tetragonal TiPd7 (I4/mmm, tetragonal) | vdW-DF3-opt2 | mean density of states in a window of roughly ±0.2 eV centred on E_F: 0.891 states/eV per atom
BaMn3As3 (P63/m), (0001) surface, 10.2 Å film | optB88-vdW | mean density of states in a window of roughly ±0.2 eV centred on E_F: 0.687 states/eV per atom | DOS spin polarization near E_F: 43.15 % | maximum site-projected spin moment: 0.722 Bohr magnetons
cubic LaYAuZn (F-43m, cubic) | HSE12s | mean density of states in a window of roughly ±0.4 eV centred on E_F: 0.689 states/eV per atom
trigonal Hg2Zn4S3Se3 (P3m1, trigonal), Bi replacing Hg (site 2 of 2), 1-in-8 replacement | HSE | calculated widest gap in the density of states around E_F: 1.364 eV | calculated highest occupied to lowest unoccupied eigenvalue gap: 0.000 eV
Ba2Ca2SbBiS (I4mm) | MACE-MPA-0 (machine-learned potential) | bulk modulus: 29 GPa
tetragonal TaCoAl2(110) surface (P4/mmm, tetragonal), t_film = 8.0 Å | DFT-LDA (remark: doubtful: it includes the strain energy of another functional's geometry) | surface energy per unit area: 2.63 J/m²
CdHg5Te6 (P1), neutral Hg-on-Te antisite (site 6 of 6), 24-atom cell, from the pure elements | PET-MAD-S 1.6 (machine-learned potential) | defect formation enthalpy ΔH_f: 1.55 eV
AuAg3 (C2/m), (010) surface, 5.7 Å film | HSE | calculated band gap E_g: 0.00 eV
rhombohedral La3Rh2 (R-3, rhombohedral), neutral La vacancy (14-fold site), 30-atom supercell, Rh-rich conditions | r²SCAN | defect formation enthalpy ΔH_f: -0.42 eV
NbW3S3Se5 (Cm), neutral W vacancy (site 2 of 3), 24-atom cell, from the pure elements | rVV10 (remark: doubtful: the cell, or its vacuum, may be too small for this result) | defect formation enthalpy ΔH_f: 3.08 eV
cubic V6PtGa (Pm-3, cubic), Zn replacing Ga, 1-in-4 replacement | r²SCAN | mean density of states in a window of roughly ±0.4 eV centred on E_F: 1.109 states/eV per atom
LiAgAlGaS4 (I-4) | rSCAN | E_f: -1.07 eV/atom
C14 Laves phase TaCo2, Mn replacing Co (site 1 of 2), 1-in-24 replacement | r²SCAN | length of lattice vector a: 4.803 Å | lattice parameter c: 7.734 Å | average distance from the dopant site to its 6 nearest neighbors: 2.414 Å | relative change in volume per atom: 0.366 %
monoclinic MnAsSe (P21/c, monoclinic) | GGA-PBEsol | shortest interatomic distance d_min: 2.320 Å
triclinic MgPb6S7 (P-1, triclinic), neutral S vacancy (site 2 of 4), supercell size: 28 atoms | r²SCAN | average displacement of first-nearest-neighbor atoms away from the defect site: -0.042 Å | max. displacement of host atoms: 0.567 Å
rhombohedral Ta2Nb4MoC7 (R-3m, rhombohedral), B replacing C (site 2 of 4), 4.76% B substitution | GGA-PBEsol | mean density of states in a window of roughly ±0.4 eV centred on E_F: 0.383 states/eV per atom
tetragonal Pd2Ni (I4/mmm, tetragonal) | PBEsol+SOC | mean density of states in a window of roughly ±0.2 eV centred on E_F: 1.535 states/eV per atom | maximum site-projected spin moment: 0.868 Bohr magnetons | magnitude of the largest atomic orbital magnetic moment: 0.082 Bohr magnetons
tetragonal Sr2Ag(101) surface (I4/mcm, tetragonal), t_film = 15.8 Å | GGA-PBEsol | calculated band gap E_g: 0.00 eV
triclinic VO2(100) surface (P-1, triclinic), t_film = 13.8 Å | HSEsol | maximum site-projected spin moment: 1.539 Bohr magnetons
monoclinic TiMoNi4Si9 (Cm, monoclinic), Cu replacing Ni (site 4 of 4), 1-in-12 replacement | r²SCAN | ΔE_sub: 1.92 eV
ZrCu2Sn (P63/mmc), Hf substituting for Zr, 1 in 8 | r²SCAN | ΔE_sub: 0.36 eV
cubic CuAl7 (Fm-3m, cubic), neutral Al vacancy (next to 10 Al and 2 Cu), 64-atom supercell, Al-rich conditions | r²SCAN | defect formation enthalpy ΔH_f: 0.90 eV
orthorhombic NiAuSn2 (Pmmn, orthorhombic) | HSE | calculated band gap E_g: 0.00 eV
triclinic KSb2Se4 (P-1, triclinic), Br replacing Se (site 1 of 4), 1-in-16 replacement | vdW-DF-cx (remark: doubtful: it includes the strain energy of another functional's geometry) | ΔE_sub: -0.28 eV
rhombohedral YScSe2 (R3m, rhombohedral) | r²SCAN | length of lattice vector a: 3.877 Å | lattice parameter c: 20.55 Å
triclinic ScCu2Zn10 (P-1, triclinic), neutral Zn vacancy (12-fold site), supercell size: 26 atoms | HSE03 | mean density of states in a window of roughly ±0.4 eV centred on E_F: 0.337 states/eV per atom
monoclinic ordered FrBr0.2Cl0.2I0.6 (Cm, monoclinic) | HSE | density: 4.687 g/cm³ | average nearest-neighbor distance ⟨d_NN⟩: 3.770 Å | length of lattice vector a: 18.03 Å | b: 5.458 Å | lattice parameter c: 13.33 Å | lattice angle β of the conventional cell: 119.5 degrees
PtCoGe (P3m1), (11-20) surface, 8.1 Å film | HSE12s (remark: doubtful: it includes the strain energy of another functional's geometry) | surface energy per unit area: 0.40 J/m²
Ba3Fe2O5Br2 (I213), N substituting for O (4-fold site), 1 in 10 | PBE0 (remark: not the ground state) | calculated widest gap in the density of states around E_F: 3.355 eV | calculated highest occupied to lowest unoccupied eigenvalue gap: 3.355 eV | total spin magnetic moment of the cell: 19 Bohr magnetons | maximum site-projected spin moment: 4.109 Bohr magnetons
triclinic Sb2SeTe2 (P-1, triclinic), two-dimensional (2D) nanosheet, 2-layer-thick film | LAK | CBM depth below vacuum: 4.17 eV
tetragonal Ba2TeH2 (I4/mmm, tetragonal) | r²SCAN | average volume per atom: 27.0 Å³/atom
cubic BaMoO3 | GGA-PBEsol | length of lattice vector a: 4.016 Å [expt.: a = 4.04 Å (perovskite type)]